Calculated properties

* Co3Zn2Ge2 [R-3m]: r2SCAN lattice constant a 3.970 Å, lattice constant c 19.38 Å, density 8.525 g/cm³, mean distance to the nearest neighbour 2.397 Å, shortest distance between two atoms 2.312 Å
* SrLa2Cu6 [P6/mmm], (10-10) surface, 12.8 Å film: r2SCAN+SOC (remark: doubtful: it includes the strain energy of another functional's geometry) surface energy 1.21 J/m2